Calculated properties

Pb2KRb2F7 in C2/m by r²SCAN => principal EFG component Vzz at the Rb site -6.09 ×10²¹ V/m², η of the EFG at Rb 1, Rb NQCC (absolute value) 19.7 MHz, highest nuclear quadrupole resonance frequency of rubidium 11.3 MHz, principal EFG component Vzz at the K site -2.90 ×10²¹ V/m², η of the EFG at K 0.26
Al6Sr2Ba in P6/mmm by r²SCAN (remark: metallic, and in good metals electrons carry most of the heat) => B/G ratio 1.43, longitudinal sound velocity vL 5.19 km/s, shear sound velocity 3.12 km/s, Debye-averaged speed of sound 3.45 km/s, characteristic Debye temperature Θ 333 K, minimum lattice thermal conductivity κ_min 0.67 W m-1 K-1
Hg4I in C2/m by r2SCAN+rVV10 => avg. Bader charge (Hg) 0.10 e, avg. Bader charge (I) -0.41 e
Zr5Rh6Zn in Immm by r²SCAN => Bader volume averaged over Zr sites 13.1 Å3, Bader volume averaged over Rh sites 20.8 Å3, Bader volume averaged over Zn sites 13.6 Å3
Zr2RuAl3 in P63/mmc by r²SCAN => Zr local moment 0.17 Bohr magnetons
RbNpO5C in Pmn2_1 by r2SCAN shifted to the HSE06 gap => refractive index n (λ → ∞) 1.62, optical dielectric constant 2.62, refractive index n (λ = 589 nm) 1.63, birefringence Δn at long wavelengths 0.133, Δn at 589 nm 0.137, Abbe number Vd 60
ZrCu2Li2S4 in C2/m by r2SCAN shifted to the HSE06 gap => calculated absorption onset relative to the band gap 0.50 eV, lowest photon energy with direct absorption coefficient α_dir ≥ 10 μm⁻¹ 2.51 eV, α at 589 nm (direct transitions only) 4.5 per μm, η_max of an ideal 0.5 μm thick solar cell (direct transitions only) 20.4 %
Ag2SrBS4 in I-42m by r²SCAN => cell volume per atom 19.5 Å³/atom